crystal & symmetry & case & functional & CQ(⁷³Ge) [MHz] & Voronoi atomic spin population ρ [electrons] \\
\hline
rutile GeO2 & P42/mnm & Si on Ge's site next to a vacancy of Ge, charge -3, spin 1/2, about C1 symmetry, nucleus: Ge with 6 O at 1.74 to 1.95 Å, 1.93 Å from the atom with the most spin & DD-PBE0 on HSE06 geometries & 42.1 & -0.006 \\